With DFT (r2SCAN), we obtain for Sr4Al3In [Pm] a mean distance from Al to its 3 nearest neighbours of 2.626 Å and a mean distance from In to its 3 nearest neighbours of 2.681 Å.
Calculations on Sr4AlIn3 [Pm] with DFT (r2SCAN) yield a mean distance from Al to its 3 nearest neighbours of 2.931 Å and a mean distance from In to its 3 nearest neighbours of 3.015 Å.
With DFT (PBEsol), we obtain for NdIrInAl₃Ga [Fmmm] (remark: not the ground state) a mean distance from Al to its 3 nearest neighbours of 2.582 Å.
With DFT (r2SCAN), we obtain for Ba₆Sn₃AlIn₂ [Cm] a mean distance from Al to its 3 nearest neighbours of 2.783 Å and a mean distance from In to its 3 nearest neighbours of 2.948 Å.
With DFT (PBEsol), we obtain for BiAl3O6 [C2] a mean distance from Al to its 3 nearest neighbours of 1.766 Å.